## NbSi2 [P6222], Mg on Nb's site, rich limits set by the pure elements or spontaneous vacancies, ignoring other compounds
PBEsol on r2SCAN geometries results
remark: not checked against measurements
Mg impurity formation energy in the Nb-rich limit, referenced to bulk Mg: 2.86 eV
Mg impurity formation energy in the Si-rich limit, referenced to bulk Mg: 0.88 eV

## HfSiO4 [I41/amd], Sc on Hf's site, in its lowest form at each charge
DFT-r2SCAN results
remark: not checked against measurements
V_rel (q = -1, EF = VBM): 1.4 Å^3
relaxation volume for q = -1, EF at the CBM: -2.6 Å^3
slope of defect formation energy vs. (001) biaxial tensile strain, charge state -1, Fermi level at VBM: -14 meV/%
rate of change of formation energy with axial tensile strain, stress applied along [100] only, charge -1, electron chemical potential at the valence band maximum: -7 meV/%

## gaseous GeF2Cl2, name: dichlorodifluorogermane
G0W0@ωB97X-D3(BJ)//ωB97X-D3(BJ) results
EB of occupied level 7 (numbered from the HOMO, degenerate levels grouped): 16.8 eV
EB of occupied level 8 (numbered from the HOMO, degenerate levels grouped): 17.3 eV
EB of occupied level 9 (numbered from the HOMO, degenerate levels grouped): 20.0 eV

## In-Ga-O in the amorphous phase (In:Ga at. ratio 1:1), Ga atom (bonded to 4 O; 3.07 Å from the defect) at interstitial H (charge -1; as H on metal; nearest metals Ga at 1.5 Å, In at 2.0 Å, In at 2.8 Å, Ga at 3.1 Å and In at 3.5 Å)
LAK on r2SCAN geometries results
remark: such values missed their lab check; a learned potential made the glass; usually not the lowest form at this charge
nuclear quadrupole coupling constant C_Q of ⁷¹Ga: 14.8 MHz